First-principles data

the gas-phase ion-pair formation e⁻ + SiMe2Cl → SiMeCl⁺ + CH3⁻ + e⁻ was studied in ωB97M-V//ωB97X-D3(BJ) (remark: not checked against measurements), where its thermochemical threshold E_th(0 K) equals 10.79 eV.
The reaction O-H* + Ru(EtCp)2 → O-Ru(EtCp)* + EtCpH (Ru(EtCp)2 = bis(ethylcyclopentadienyl)ruthenium) at a full inhibitor layer of acetylacetone (enol) (bound by Hacac → C5H7O2* + H*; 0.7 per nm²) on a-SiO2 with a surface OH coverage of 4.1 per nm² (1.45 nm² supercell, gas pressure 10 Pa) was studied in transition-state theory on r2SCAN+rVV10 (remark: not checked against measurements; one patch of a glass that a learned potential made; the slab has a lower form; with estimated vibrations), where its Arrhenius activation energy of the reaction from the adsorbed state at 250 °C equals 1.98 eV, its log10 A (s⁻¹), reaction from the adsorbed state, 250 °C equals 11.1, its log10 k_fwd (k_fwd in s⁻¹, adsorbed reactant) at 250 °C equals -8.0, its log10(k_rev/s⁻¹) at 250 °C equals 1.7, its Arrhenius activation energy for desorption of the gaseous product at 250 °C equals 2.08 eV and its log10 of the attempt frequency for desorption of the volatile product in s⁻¹ at 250 °C equals 17.7.
Within r2SCAN-D4//ωB97X-D3(BJ), the gas-phase dissociation dmae → CH2NMe2 + HCHO (parent molecule: 2-dimethylaminoethoxyl radical) (remark: not checked against measurements) is found to have a bond dissociation energy (BDE) at 0 K of 0.44 eV.
Within r2SCAN+rVV10, an unsupported 5-cation-layer (011) slab cleaved from ferroelectric o-Hf0.5Zr0.5O2 (Pca21) (polar axis along c, alternating Hf and Zr planes, clean surfaces) (remark: not checked against measurements; it may have no barrier to the lower form; only metastable) is found to have a vacuum level difference between the polar faces (positive minus negative) of -1.42 eV.